DFT results

When BaNb3Te3 in P21/m is calculated with r²SCAN+rVV10, the theoretical density is 6.85 g/cm3, the ΔE vs. competing phases is -13 meV/atom, the energy of cohesion is 5.17 eV atom⁻¹ and the total DOS at the Fermi energy is 0.36 per eV per atom. When Y5Zr16N24 in P-3m1 is calculated with r²SCAN, the mean specific surface energy of the Wulff polyhedron is 1.10 J m⁻², the area fraction of the dominant facet family in the Wulff shape is 39 %, the flatness of the crystal's equilibrium form is 2.24, the degree of elongation of the equilibrium particle shape is 1, the Wadell sphericity of the Wulff polyhedron is 0.78 and the energy of formation of a 5 nm nanocrystal is -1.694 eV atom⁻¹. When P on S's site in GeS2 in Ibam is calculated with the study of a defect (r²SCAN+rVV10, along one configuration coordinate), the width of the acceptor-related luminescence band at room temperature is 0.33 eV and the total Huang-Rhys (HR) factor of the defect centre is 8.3. When hafnium monocarbide (HfC) in P6<sub>3</sub>/mmc is calculated with r²SCAN, the ΔE<sub>f</sub> is -1.0 eV atom⁻¹. In the lab, HfC (cubic face-centered, Fm-3m) shows a formation enthalpy of -55 kcal/mol, or -1.19 eV/atom.